First-principles data

1. BaAgScS3 [Pnma], Mg on the Sc site, optimal growth conditions for forming the defect: r2SCAN with HSE06 band edges (remark: further charges may be stable) ΔE_f(q = -1) with the Fermi energy at the VBM 1.00 eV